Computed values

Crystal & Space group & Theory & Bulk elastic modulus [GPa] & experimental value \\
\hline
La$_2$Sc$_3$RuSn$_2$ intermetallic & P4/mmm, #123 & r2SCAN & 70 & - \\
barium gallium oxide Ba$_6$Ga$_2$O$_9$ & I4/m, #87 & r2SCAN & 74 & - \\
titanium vanadium molybdenum oxide TiV$_2$MoO$_{10}$ & P2$_1$, #4 & r²SCAN+rVV10 & 45 & - \\
Mg$_4$NbRh$_4$Ga intermetallic & Amm2, #38 & r2SCAN & 105 & - \\
Sn$_3$GaMnAg$_7$Te$_4$Se$_8$ & P1, #1 & r²SCAN+rVV10 & 29 & - \\
Ca$_2$CO$_4$ & Pnma, #62 & r2SCAN & 121 & - \\
manganese iron cobalt antimonide Mn$_3$FeCo$_4$Sb$_2$ & R-3m, #166 & r2SCAN & 177 & - \\
chromium titanium nitride CrTi$_4$N$_5$ & C2/m, #12 & r2SCAN & 288 & - \\
gold tin selenide AuSn$_3$Se$_2$ & I4/mmm, #139 & r²SCAN+rVV10 & 64 & - \\
titanium nitride Ti$_{28}$N$_{33}$ & Fmmm, #69 & r2SCAN & 255 & - \\
LiY$_3$Zn$_4$ intermetallic & Im-3m, #229 & r2SCAN & 58 & - \\
Y$_9$Rh$_4$Pd$_{23}$ intermetallic & P4/mmm, #123 & r2SCAN & 142 & - \\
Sn$_2$YO$_3$Cl & P4/nmm, #129 & r2SCAN & 44 & - \\
Ti$_2$La$_2$Si$_2$O$_{11}$ & P2$_1$/c, #14 & r2SCAN & 116 & - \\
lithium titanium sulfide LiTi$_3$S$_6$ & P-3m1, #164 & r²SCAN+rVV10 & 50 & - \\
sodium phosphide Na$_2$P & P-6m2, #187 & r2SCAN & 27 & - \\
PtBa$_2$GeBN & Imm2, #44 & r²SCAN+rVV10 & 55 & - \\
Hf$_3$NiPt$_2$ intermetallic & Cmcm, #63 & r2SCAN & 181 & - \\
tantalum tungsten carbide Ta$_2$W$_2$C$_3$ & I4/mmm, #139 & r2SCAN & 326 & - \\
CoRhGe2 & C2/m & r2SCAN & 169 & - \\
barium titanium niobium oxide Ba$_6$Ti$_4$Nb$_4$O$_{19}$ & Cm, #8 & r2SCAN & 133 & - \\
niobium silicide Nb$_2$Si & P6$_2$22, #180 & PBEsol & 205 & - \\
Y3Ir3Si & C2/m & r2SCAN & 116 & - \\
LaCu$_3$ intermetallic & Pmma, #51 & r²SCAN+rVV10 & 84 & - \\
Zr$_6$Na$_2$O$_6$N$_3$ & P-31m, #162 & r2SCAN & 117 & - \\
Rb$_4$Ba$_4$TiNb$_2$WO$_{17}$ & P1, #1 & r2SCAN & 49 & - \\
uranium nitride UN & R-3m, #166 & r²SCAN+rVV10 & 197 & UN (Fm-3m): bulk modulus 193 GPa \\
barium lead titanium oxide Ba$_2$PbTiO$_6$ & Fm-3m, #225 & r2SCAN & 151 & - \\
rubidium indium oxide RbInO$_2$ & P3$_1$21, #152 & r²SCAN+rVV10 & 58 & - \\
HoOI & P4/nmm & r2SCAN & 28 & - \\
SnSi$_2$O$_6$ & P-1, #2 & r²SCAN+rVV10 & 78 & - \\
Mg7Th2O11 & P4/nmm & r²SCAN+U & 170 & - \\